Simulation summary

At the HSE06 level, ScK$_{3}$H$_{4}$F$_{2}$ (P$\bar{1}$, triclinic) (remark: doubtful: the cell and its end members may not have kept one structure) shows a mixing energy relative to K$_{3}$ScF$_{6}$ and K$_{3}$ScH$_{6}$ in the C2/m structure of 0.919 meV/atom.